DFT results

According to transition-state theory with Eckart tunneling on ωB97M-V//ωB97X-D3(BJ), the silylation channel of the gas-phase ScCl3 + Si2Cl6 reaction leading to Sc(SiCl3)Cl2 + SiCl4 (remark: not checked against measurements) has a log10 P_rxn (per collision, T = 100 °C, high-pressure limit) of -15.8, a log10 P_rxn (per collision, T = 200 °C, high-pressure limit) of -13.7, a log10 P_rxn (per collision, T = 300 °C, high-pressure limit) of -12.4 and a log10 P_rxn (per collision, T = 400 °C, high-pressure limit) of -11.4.
At the HSE06 at r2SCAN's lattice level, the (C_O–V_O) defect complex in ferroelectric orthorhombic HfO2 (charge +3, at a 3-fold site of O and a 4-fold site of O, C1 symmetry, local vibrational mode: the only one, mainly a stretch of O-C) (remark: its lab check passed, but had no case like this) shows a ν_harm of 1093 1/cm.
At the r2SCAN level, interstitial H in amorphous In-Ga-Sn-Zn oxide (In:Ga:Sn:Zn = 2:1:1:2) (mean over samples, Fermi level at the conduction band minimum, against ½H2) (remark: a learned potential made the glass; not checked against measurements) shows a formation energy at the most stable site in charge state +1 of -1.36 eV and a formation energy of the charge -1 defect at its most stable site, with only hydrides counted in the -1 state of 1.13 eV.
According to r2SCAN with a full core hole, an O atom (neighbours Ga at 1.78 Å (which has 4 O), Ga at 1.86 Å (5 O); 2.41 Å from the defect) at an O vacancy (charge +2; the missing O was bonded to 3 Ga; nearest metals Ga at 1.9 Å, Ga at 2.2 Å, Ga at 2.8 Å, Ga at 3.0 Å and Ga at 3.3 Å) in In-Ga-O in the amorphous phase (In:Ga at. ratio 1:5) (1 eV broadening applied, energy calibrant: measured ZnO peak) (remark: not checked against measurements; a learned potential made the glass; includes a lasting rearrangement of the glass) has an O K-edge absorption cross section at the 1st of 4 peaks of 1.06 Mb, an O K-edge XANES peak height (absolute cross section, 2nd of 4 peaks) of 1.01 Mb, an O K-edge XANES peak cross-section (peak 3 of 4) of 0.46 Mb and an O K-edge NEXAFS peak height (absolute cross section, 4th of 4 peaks) of 0.37 Mb.
According to r2SCAN, a Ga atom (with a share of the trapped electrons; neighbours O at 1.85, 1.92 and 1.94 Å; nearest metal Zn at 2.43 Å; 1.47 Å from the defect) at an O vacancy with one H 2.8 Å away (charge -1; as H on metal; the missing O was bonded to 2 Ga and 1 Zn; the metals nearest to the vacant site are Ga at 1.5 Å, Zn at 1.9 Å, Ga at 2.1 Å, Zn at 3.3 Å and Ga at 3.4 Å) in Ga-Zn-O in the amorphous phase (Ga:Zn at. ratio 1:1) (remark: a learned potential made the glass; metals trap two of the electrons) has a defect-induced increase in the s-electron population of the atom's sphere of 0.10.
At the rev-vdW-DF2 level, Hf(NH)Br3* → Hf(NH)Br2* + Br* on Hf/N-terminated HfN(100) (remark: this method missed its lab check) shows an Ea from the adsorbed reactant of 0.71 eV.
At the r2SCAN level, an In atom (bonded to 5 O; 3.97 Å from the defect) at an O vacancy (charge +2; the missing O was bonded to 4 Zn; nearest metals Zn at 1.5 Å, Zn at 1.9 Å, Zn at 2.8 Å, Zn at 2.9 Å and Zn at 3.0 Å) in In-Zn-O in the amorphous phase (In:Zn at. ratio 1:3) (remark: such values missed their lab check, which had only other elements; a learned potential made the glass; includes a lasting rearrangement of the glass) shows an indium-115 quadrupolar coupling C_Q of 125 MHz and an electric-field-gradient (EFG) asymmetry η of 0.50.
According to optB88-vdW//rev-vdW-DF2, the reaction Pt(MeCp)* + O* → Pt* + cyclo[C(CH3)(O)CHCHCHCH]* on Pt(111) (remark: the same calculation in rev-vdW-DF2 missed its lab check; the saddle is only one stage's, and another may be higher; the barrier may be too low, as DFT didn't follow the whole path; DFT didn't follow the whole path) has a reaction barrier referenced to the separately adsorbed reactants of 1.30 eV.
At the r2SCAN level, a Ge dangling bond (backed by three Ge) near the interface of HfO2 on Ge(001) (0.7 Å into the Ge from interface 2, the lower (001) face of Ge against HfO2, total charge 0, reaction: Ge• + HCl → Ge-Cl + H) (remark: one path at one site in one model; not checked against measurements) shows a reaction energy from isolated reactants to isolated products of 0.84 eV.
According to RPBE, Nb impurity at the hcp-Ru Σ13(31-40)[0001] STGB (solute coverage of one atom per 0.83 nm²) (remark: the same calculation in r2SCAN missed its lab check) has an energy change on moving the solute from a substitutional site in bulk Ru to the most stable segregation site of -0.93 eV.
According to RPBE at r2SCAN's lattice, the (Si_Al–Y_Al) defect complex in 2H-AlN (charge +1, C1 symmetry, atom: the defect's Si, with 4 N as neighbours) has an Einstein wavenumber ν̃_E in the stiffest direction with the remaining atoms held fixed of 579 1/cm.
At the rev-vdW-DF2 level, the dissociation of adsorbed CH3CH2I into adsorbed CH2CH2I and H on PF3-precovered Mo(110) (3.6 PF3 per nm²) (slab cell with a surface area of 1.12 nm²) (remark: this method missed its lab check on clean surfaces' barriers; the clean surface's value is doubtful; the saddle is mainly another motion than the bond's breaking; further bonds break past the saddle) shows a transition-state energy relative to that on the clean surface, both referenced to the gas phase of -0.14 eV.
At the HISS level, the (N_O–Li_i) defect complex in α-quartz O2Si (total magnetic moment 1 μB for q = -1 and 0 μB for q = -2, metastable configuration at q = -2) (remark: one charge is never the lowest (negative U); a lower electronic state was found; the pair isn't bound at some charges; such values missed their lab check) shows an E_rel (q = -1, from the q = -2 geometry) of 2.48 eV, a Huang–Rhys factor in charge state -1, starting from the geometry of charge state -2 of 81, a 1D effective phonon energy ħΩ, charge -1, -1/-2 CCD of 28 meV, an E_rel (q = -2, from the q = -1 geometry) of 2.27 eV, a Huang–Rhys factor in charge state -2, starting from the geometry of charge state -1 of 47 and a 1D effective phonon energy ħΩ, charge -2, -1/-2 CCD of 43 meV.
According to HSE06-D3(BJ)//r2SCAN+rVV10, the reaction N-H* + N-Ta(NH2)4* → (N)2Ta(NH2)3* + NH3 (condensation; following N-H* + TaCl5 → N-TaCl4* + HCl and then N-TaCl4* + NH3 → N-TaCl3(NH2)* + HCl and then N-TaCl3(NH2)* + NH3 → N-TaCl2(NH2)2* + HCl and then N-TaCl2(NH2)2* + NH3 → N-TaCl(NH2)3* + HCl and then N-TaCl(NH2)3* + NH3 → N-Ta(NH2)4* + HCl; the grafted Ta is bonded to one NH of the surface) on (0001) face of β-Si3N4 bearing 6.0 NH2 and 6.0 NH per 100 Å² (A_cell = 1.50 nm²) (remark: not checked against measurements; may be largely strain) has an E(separated products) − E(initial state) of 0.76 eV, a ΔE to the adsorbed products (before desorption) of 0.60 eV and a volatile by-product desorption energy of 0.17 eV.
At the HSE06 ΔSCF on r2SCAN geometries level, an In atom (neighbours O at 2.06, 2.06 and 2.17 Å; H at 1.85 and 1.94 Å; nearest metal In at 3.25 Å; 1.75 Å from the defect) at an O vacancy holding two H (charge 0; as two H on metals; the missing O was bonded to 3 In; nearest metals In at 1.8 Å, In at 2.3 Å, In at 2.4 Å, In at 3.1 Å and In at 3.3 Å) in In-Zn-O in the amorphous phase (In:Zn at. ratio 5:1) (remark: not checked against measurements; a learned potential made the glass) shows an In 3d core-level shift (CLS) from the mean In binding energy in the pristine film of 0.11 eV.
At the RPBE on rescaled r2SCAN geometries level, an unsupported nanowire of diameter 1.26 nm with its axis along [111], made of AlSc (#221) (38 atoms/cell, cell formula Al19Sc19) (remark: this method missed its lab check on elements' work functions; partly reconstructed from the ideal cut) shows a work function of 3.38 eV.